DFT results

formula	symmetry	system	functional	remark	result
SrNiSO2	Cmcm	-	DFT-PBEsol	doubtful: the gap is so narrow that the bands may be crossed or inverted	calculated band gap 0.0 eV
ZrNiGe	Pnma	(001) surface, 10.9 Å film	HISS	-	density of states within about 0.2 eV of the Fermi level 0.299 states/eV per atom
MgScZr2	P4mm	(110) surface, 11.1 Å film	DFT (r2SCAN)	-	surface energy 1.4 J/m²
NbMo3As6	Cm	neutral Nb-on-As antisite (site 6 of 6), 30-atom cell, from the pure elements	PET-OMat-S (machine-learned potential)	-	formation energy 1.9 eV
AlB3N4	P-43m, cubic	V_Al (q = 0) defect, 64-atom cell	DFT (r2SCAN)	doubtful	largest spin moment on one atom 0.497 μB
B5N2P2As	I-4m2, tetragonal	Si_B defect (next to 2 N), 1 in 25	TM	-	calculated gap between filled and empty levels 0.000 eV
ordered Cd0.2Zn0.8S	Cm, monoclinic	Cd_i (q = 0) defect, 30-atom cell, from the pure elements	hybrid DFT (HSE06)	-	formation energy 4.1 eV
SrCuGaN	P4/nmm	-	rev-vdW-DF2	-	calculated band gap 0.0 eV
Tl2SnTe5	Fmmm	As substituting for Te (site 2 of 4), 1 in 20	hybrid DFT (HSE06)	-	calculated gap between filled and empty levels 0.000 eV
NiRuCaSi2(100) surface	I-4m2, tetragonal	4.0 Å film	BEEF-vdW	-	work function 4.4 eV
NiVO4	C2/c	(110) surface, 9.0 Å film	BLYP	-	largest spin moment on one atom 1.563 μB
ZnCuBa2O4	P4/mmm, tetragonal	Al_Cu defect, 1 in 4	hybrid DFT (HSE06)	-	substitution energy -5.0 eV